Li4RhIn [P21/m] by r2SCAN → formation energy -0.3 eV per atom
C9H13NO10 [P-1] by r²SCAN+rVV10 → formation energy -0.7 eV per atom
Al4Co4Y3 [No. 217] by r2SCAN → formation energy -0.3 eV per atom
Pt3MoW [No. 12] by r2SCAN → formation energy -0.3 eV per atom
Na3Ni2GaO6 [C2/m] by r²SCAN+U → formation energy -1.6 eV per atom
LaRu2Ga5 [Immm] by r2SCAN → formation energy -0.5 eV per atom
Mg2LaAs2 [No. 164] by r2SCAN → formation energy -1.1 eV per atom
Sn7Co2La3 [No. 65] by r2SCAN → formation energy -0.6 eV per atom